Crystal & Symmetry & Case & Theory & Result \\
\hline
CoGe13Si17P & Pm & - & DFT-r2SCAN & electrons per atom (filled shells, Co 3d) 7.9; band centre from the Fermi level (filled shells, Co 3d) -1.95 eV; electrons per atom (filled shells, Ge 4s) 1.3; band centre from the Fermi level (filled shells, Ge 4s) -9.45 eV; electrons per atom (filled shells, Ge 4p) 2.7; band centre from the Fermi level (filled shells, Ge 4p) -3.87 eV \\
Ca$_4$Cu$_3$Sb$_8$ & P$\bar{4}$m2, No. 115 & 121Sb Mössbauer spectroscopy & r²SCAN+rVV10 & mean isomer shift against InSb -0.62 mm/s \\
SrLa$_3$Pt$_8$ & R3m, No. 160 & - & DFT-r2SCAN & electrons per atom (filled shells, La 5d) 2.2; band centre from the Fermi level (filled shells, La 5d) -3.25 eV; electrons per atom (filled shells, La 4f) 0.2; band centre from the Fermi level (filled shells, La 4f) -2.54 eV; electrons per atom (filled shells, Pt 5d) 9.0; band centre from the Fermi level (filled shells, Pt 5d) -3.41 eV \\
HfIn & C2/m & - & DFT-r2SCAN & states at the Fermi level per eV per atom of its element (Hf 5d) 0.67; states at the Fermi level per eV per atom of its element (In 5s) 0.054; states at the Fermi level per eV per atom of its element (In 5p) 0.22 \\
K$_2$TaF$_6$ & P4$_2$/mnm, No. 136 & - & DFT-r2SCAN & nearest neighbours (Ta–F) 1.98 Å; nearest neighbours (K–F) 2.58 Å \\
Li$_2$VBr$_2$Cl$_2$ & Cmmm, No. 65 & - & r²SCAN+U & electron mass (along c) 1.6 m_e; electron mass (along b) 14 m_e; electron mass (along a) 20 m_e \\
K3Er2BiTe6 & C2/m & - & r²SCAN+rVV10 shifted to the HSE06 gap & refractive index at 589 nm (perpendicular to the ab plane) 2.80; refractive index at 589 nm (along b) 3.17; refractive index at 589 nm (along a) 3.17 \\
La$_2$RuAl$_3$ & P6$_3$/mmc, No. 194 & - & DFT-r2SCAN & formation energy -0.57 eV per atom \\